Task: estimate the r²SCAN result for ZnZr4 in I4/m.
Answer: elastic tensor component C16 -20.2 GPa

Q: What does r²SCAN give for BaSr2RhO6 in P21/c?
A: The elastic tensor component C46 is -6.3 GPa.

Task: estimate the r²SCAN result for beta-sodium gallate.
Answer: elastic tensor component C44 49.9 GPa, elastic tensor component C55 26.3 GPa and elastic tensor component C66 50.6 GPa

Q: What does r2SCAN+rVV10 give for CuCdCl4·4H2O in P-1?
A: The elastic tensor component C24 is 1.4 GPa, the elastic tensor component C25 is -2.4 GPa, the elastic tensor component C26 is -2.2 GPa, the elastic tensor component C34 is -0.6 GPa, the elastic tensor component C35 is -9.8 GPa and the elastic tensor component C36 is 1.7 GPa.

Task: estimate the r²SCAN result for Al3Zn3Sc2 in Amm2.
Answer: elastic tensor component C11 141 GPa, elastic tensor component C12 62.3 GPa, elastic tensor component C13 58.0 GPa, elastic tensor component C22 153 GPa, elastic tensor component C23 54.8 GPa and elastic tensor component C33 150 GPa

Task: estimate the r²SCAN result for RuSc3Si3 in C2/m.
Answer: elastic tensor component C46 -1.8 GPa

Q: What does r²SCAN give for BaAl2Si2 in Cmcm?
A: The elastic tensor component C44 is 34.5 GPa, the elastic tensor component C55 is 48.3 GPa and the elastic tensor component C66 is 22.2 GPa.

Task: estimate the r²SCAN result for Li3GaSiO5 in Pna21.
Answer: elastic tensor component C44 57.9 GPa, elastic tensor component C55 51.9 GPa and elastic tensor component C66 49.7 GPa

Q: What does r2SCAN+U give for VCdF6 in P-1?
A: The elastic tensor component C45 is -3.4 GPa, the elastic tensor component C46 is -4.1 GPa and the elastic tensor component C56 is -11.2 GPa.

Task: estimate the r²SCAN result for Ir6Ca4O19 in I23.
Answer: elastic tensor component C11 183 GPa, elastic tensor component C12 48.3 GPa and elastic tensor component C44 21.7 GPa

Q: What does r2SCAN+rVV10 give for PtTe5 in Cmmm (remark: elastically unstable)?
A: The elastic tensor component C44 is -7.2 GPa, the elastic tensor component C55 is 11.7 GPa and the elastic tensor component C66 is 22.9 GPa.

Q: What does r²SCAN give for Rh2NbTi5 in I4/mmm?
A: The elastic tensor component C11 is 263 GPa, the elastic tensor component C12 is 106 GPa, the elastic tensor component C13 is 114 GPa, the elastic tensor component C33 is 254 GPa, the elastic tensor component C44 is 57.1 GPa and the elastic tensor component C66 is 48.8 GPa.

Task: estimate the r2SCAN+rVV10 result for Y8SiTe3Se3 in R-3m.
Answer: elastic tensor component C11 115 GPa, elastic tensor component C12 34.8 GPa, elastic tensor component C13 47.1 GPa, elastic tensor component C33 100 GPa, elastic tensor component C44 50.8 GPa and elastic tensor component C14 -18.7 GPa

Task: estimate the r2SCAN+rVV10 result for ScPSe2S2 in P-1.
Answer: elastic tensor component C24 -2.2 GPa, elastic tensor component C25 0.6 GPa, elastic tensor component C26 2.6 GPa, elastic tensor component C34 1.9 GPa, elastic tensor component C35 0.4 GPa and elastic tensor component C36 2.0 GPa

Task: estimate the r2SCAN+rVV10 result for Ag2GaTe3 in Cc.
Answer: elastic tensor component C11 65.8 GPa, elastic tensor component C12 42.4 GPa, elastic tensor component C13 40.1 GPa, elastic tensor component C22 71.1 GPa, elastic tensor component C23 37.9 GPa and elastic tensor component C33 68.2 GPa

Q: What does r2SCAN+rVV10 give for Y6SiAs2Te3 in C2/m?
A: The elastic tensor component C44 is 74.3 GPa, the elastic tensor component C55 is 40.9 GPa, the elastic tensor component C66 is 35.6 GPa, the elastic tensor component C15 is 18.5 GPa, the elastic tensor component C25 is -9.9 GPa and the elastic tensor component C35 is -7.0 GPa.